Simulation summary

## Si (C2/m, #12)
CHGNet 0.3.0 (machine-learned potential) results
lowest optical-branch frequency at the BZ center (negative for an imaginary mode): 124.7 1/cm

## TiV2Ta3Ge3 (Amm2), +6.75% shear strain between [001] and [100]
DFT-r2SCAN results
near-Fermi-level density of states (DOS, window half-width ≈ 0.2 eV): 0.511 states/eV per atom
near-E_F spin polarization: 46.17 %
maximum local spin moment: 1.311 μB